Compound & Space group & Method & Result \\
\hline
OsIrB2 & P-6m2 & r2SCAN meta-GGA & density 15.99 g/cm³; energy above competing phases 34 meV/atom; cohesive energy 7.14 eV/atom; states at Fermi level 0.31 per eV per atom \\
NaCaTaSe2S2 & Pnma & r2SCAN+rVV10 & density 3.99 g/cm³; energy above competing phases 64 meV/atom; cohesive energy 4.76 eV/atom \\
YGe3 & Cmcm & r2SCAN meta-GGA & density 6.16 g/cm³; energy above competing phases 43 meV/atom; cohesive energy 4.41 eV/atom; states at Fermi level 0.30 per eV per atom \\
Cu2NiSn & F-43m & r2SCAN+rVV10 & density 9.53 g/cm³; energy above competing phases 90 meV/atom; cohesive energy 4.19 eV/atom; states at Fermi level 0.36 per eV per atom \\
Zr3C2 & C2/m & r2SCAN meta-GGA & density 6.28 g/cm³; energy above competing phases -15 meV/atom; cohesive energy 7.34 eV/atom; states at Fermi level 0.38 per eV per atom \\
Cs2AgSnBr4Cl2 & I4/mmm & r2SCAN meta-GGA & density 4.45 g/cm³; energy above competing phases 27 meV/atom; cohesive energy 2.92 eV/atom; states at Fermi level 0.14 per eV per atom \\
FeSn2 & I4/mcm & r2SCAN meta-GGA & density 8.45 g/cm³; energy above competing phases 124 meV/atom; cohesive energy 3.60 eV/atom; states at Fermi level 0.18 per eV per atom \\
K2LiNbO4 & P21 & r2SCAN meta-GGA & density 3.11 g/cm³; energy above competing phases 24 meV/atom; cohesive energy 5.08 eV/atom \\